Calculations on the reaction O-H* + Cr(acac)3 → O-Cr(acac)2* + Hacac (first ligand exchange) on α-cristobalite SiO₂(101) with single silanols (one OH per surface Si) at 4.9 per nm² (1.63 nm² cell) with r2SCAN+rVV10 (remark: this method missed its lab check on barriers; a structure isn't fully relaxed; the saddle may be that of another motion) yield a relative energy of the transition state (zero = separated reactants) of -0.17 eV.